monoclinic TlC₂O₂ (space group C2/m, #12)
functional: HSE06, on the structure from r2SCAN, of the electrons alone, at long wavelengths
birefringence at the HSE06 level: 0.450
n (HSE06): 2.000

monoclinic AsP (space group C2/m, #12)
functional: HSE06, on the structure from r2SCAN+rVV10, of the electrons alone, at long wavelengths
birefringence at the HSE06 level: 0.691
n (HSE06): 3.506

hexagonal ZnLiSb (space group P6₃mc, #186)
functional: HSE06, on the structure from r2SCAN+rVV10, of the electrons alone, at long wavelengths
birefringence at the HSE06 level: 0.127
n (HSE06): 3.692

PbC4O4 (space group C2/m)
functional: HSE06, on the structure from r2SCAN, of the electrons alone, at long wavelengths
birefringence at the HSE06 level: 0.573
n (HSE06): 1.922

monoclinic MgCdS₄C₄N₄ (space group P2₁, #4)
functional: HSE06, on the structure from r2SCAN, of the electrons alone, at long wavelengths
birefringence at the HSE06 level: 0.203
n (HSE06): 1.502

orthorhombic LiBiC₂O₆ (space group Pmc2₁, #26)
functional: HSE06, on the structure from r2SCAN, of the electrons alone, at long wavelengths
birefringence at the HSE06 level: 0.215
n (HSE06): 1.773

La2O2(C4O4) (space group C2/m)
functional: HSE06, on the structure from r2SCAN, of the electrons alone, at long wavelengths
birefringence at the HSE06 level: 0.286
n (HSE06): 1.889

rhombohedral ordered LiBr₀.₇₅Cl₀.₂₅ (space group R-3m, #166)
functional: HSE06, on the structure from r2SCAN+rVV10, of the electrons alone, at long wavelengths
birefringence at the HSE06 level: 0.006
n (HSE06): 1.782

rhombohedral NaBO₂ (space group R-3c, #167)
functional: HSE06, on the structure from r2SCAN, of the electrons alone, at long wavelengths
birefringence at the HSE06 level: 0.110
n (HSE06): 1.526
expt.: refractive index 1.57 (at 589 nm, middle principal value)

orthorhombic TaBiOF₆ (space group Cmme, #67)
functional: HSE06, on the structure from r2SCAN, of the electrons alone, at long wavelengths
birefringence at the HSE06 level: 0.291
n (HSE06): 1.680

triclinic HgZn₂P₂O₈ (space group P-1, #2)
functional: HSE06, on the structure from r2SCAN, of the electrons alone, at long wavelengths
birefringence at the HSE06 level: 0.146
n (HSE06): 1.606

triclinic GaHgF₄ (space group P-1, #2)
functional: HSE06, on the structure from r2SCAN, of the electrons alone, at long wavelengths
birefringence at the HSE06 level: 0.223
n (HSE06): 1.639

orthorhombic HfO₅Cl₂ (space group C222₁, #20)
functional: HSE06, on the structure from r2SCAN, of the electrons alone, at long wavelengths
birefringence at the HSE06 level: 0.299
n (HSE06): 1.688

orthorhombic NaMgScCN₂F₄ (space group Pnma, #62)
functional: HSE06, on the structure from r2SCAN, of the electrons alone, at long wavelengths
birefringence at the HSE06 level: 0.318
n (HSE06): 1.569

K2Hf(BO3)2 (space group R-3m)
functional: HSE06, on the structure from r2SCAN, of the electrons alone, at long wavelengths
birefringence at the HSE06 level: 0.138
n (HSE06): 1.687